First-principles data

* MnNi4Pt2 (P-1): PBEsol electronic DOS in a window of about ±0.4 eV centered on the Fermi energy 1.383 states/eV per atom, spin polarisation in the vicinity of the Fermi level -31.02 %, largest local magnetic moment (spin contribution) 3.414 μB
* Mo3ReS4Se4 (Pmm2), neutral Vac_Se (next to 1 Mo and 2 Re), supercell of 24 atoms: HISS (remark: doubtful: the average over energy may be far from the value at the Fermi level itself, and can even change the other way) electronic DOS in a window of about ±0.4 eV centered on the Fermi energy 0.057 states/eV per atom
* technetium tribromide (Pmmn): MGGAC electronic DOS in a window of about ±0.4 eV centered on the Fermi energy 0.847 states/eV per atom
* GaLi2Rh (F-43m), neutral Rh_Ga, supercell of 32 atoms: PBEsol electronic DOS in a window of about ±0.4 eV centered on the Fermi energy 0.416 states/eV per atom
* Ag8Ga2Sb (C2/m): LDA (remark: doubtful: the k-mesh, or the interpolation on it, may be too coarse) electronic DOS in a window of about ±0.4 eV centered on the Fermi energy 0.297 states/eV per atom
* NiRhSi2 (P4mm), Sb_Si (next to 4 Ni, 2 Rh and 4 Si), substitution level 1/16: AM05 electronic DOS in a window of about ±0.4 eV centered on the Fermi energy 0.340 states/eV per atom
* O6PdPt2Sr (Cmmm), Cu_Pd, substitution level 1/4: PBEsol (remark: doubtful: the moment doesn't fit the electron count, so bands are partly filled on this k-mesh) electronic DOS in a window of about ±0.4 eV centered on the Fermi energy 0.223 states/eV per atom, spin polarisation in the vicinity of the Fermi level -7.10 %, total spin moment ms of the cell 0.747 μB, largest local magnetic moment (spin contribution) 0.345 μB
* L12-ordered Au3Cu, Cd_Au, substitution level 1/24: AM05 electronic DOS in a window of about ±0.4 eV centered on the Fermi energy 0.301 states/eV per atom
* Se4V5 (I4/m), Si_V (12-fold site), x_Si = 20%: r2SCAN electronic DOS in a window of about ±0.4 eV centered on the Fermi energy 0.601 states/eV per atom
* Cr3Si-type PtV3, Pb_Pt, substitution level 1/8: rev-vdW-DF2 electronic DOS in a window of about ±0.4 eV centered on the Fermi energy 1.187 states/eV per atom
* Co2Hf5Pt (Fmmm): BEEF-vdW electronic DOS in a window of about ±0.4 eV centered on the Fermi energy 1.082 states/eV per atom
* dihafnium sulfide (P63/mmc): LAK electronic DOS in a window of about ±0.4 eV centered on the Fermi energy 0.406 states/eV per atom
* AgBa2Sb4Zn3 (C222), Pb_Sb (site 1 of 3), substitution level 1/12: HSE06 electronic DOS in a window of about ±0.4 eV centered on the Fermi energy 0.207 states/eV per atom
* Hf4N5Sc (C2/m), P_N (site 1 of 3), substitution level 1/15: HSE12s electronic DOS in a window of about ±0.4 eV centered on the Fermi energy 0.232 states/eV per atom
* Ba3ScSn2O9 (P-3m1), S substituting for O (next to 2 Sn), 1 in 18: PBEsol electronic DOS in a window of about ±0.4 eV centered on the Fermi energy 0.553 states/eV per atom
* MoP (P3m1), Cu substituting for Mo, 1 in 18: r2SCAN+SOC electronic DOS in a window of about ±0.4 eV centered on the Fermi energy 0.366 states/eV per atom
* Pt2SSe5Ta (P3m1), neutral Vac_Pt (next to 3 S and 3 Se), supercell of 36 atoms: HSE06+D3(BJ) electronic DOS in a window of about ±0.4 eV centered on the Fermi energy 0.351 states/eV per atom
* C3Si5 (P3m1), neutral C_Si (site 5 of 5), supercell of 32 atoms: LDA electronic DOS in a window of about ±0.4 eV centered on the Fermi energy 0.152 states/eV per atom
* In3Mg2S8V (R-3m), neutral Mg_i, supercell of 28 atoms: PBEsol electronic DOS in a window of about ±0.4 eV centered on the Fermi energy 0.215 states/eV per atom, spin polarisation in the vicinity of the Fermi level 67.78 %, total spin moment ms of the cell 5.468 μB, largest local magnetic moment (spin contribution) 2.129 μB
* Co8MoNbTa2 (P3m1): PBEsol electronic DOS in a window of about ±0.4 eV centered on the Fermi energy 1.489 states/eV per atom, spin polarisation in the vicinity of the Fermi level -2.95 %, largest local magnetic moment (spin contribution) 0.304 μB
* WTiV2O8 (Cmmm), Fe substituting for V, 1 in 4: r2SCAN electronic DOS in a window of about ±0.4 eV centered on the Fermi energy 0.328 states/eV per atom, spin polarisation in the vicinity of the Fermi level 32.78 %, total spin moment ms of the cell 10.52 μB, largest local magnetic moment (spin contribution) 3.942 μB
* L12 AuCu3 (Pm-3m), Ca_Cu, substitution level 1/24: r2SCAN-L electronic DOS in a window of about ±0.4 eV centered on the Fermi energy 0.304 states/eV per atom
* rhombohedral LaNiO3, Hf_Ni, x_Hf = 12.5%: PBEsol electronic DOS in a window of about ±0.4 eV centered on the Fermi energy 0.306 states/eV per atom
* TaPd2 (Immm), Cd substituting for Ta, 1 in 9: HISS electronic DOS in a window of about ±0.4 eV centered on the Fermi energy 0.419 states/eV per atom